Ca2LaN2 (C2/m, no. 12) by rev-vdW-DF2 => volume 22 Å³/atom
CaIn2Ge2 (P-3m1) by PET-OMat-S (machine-learned potential) => volume 26 Å³/atom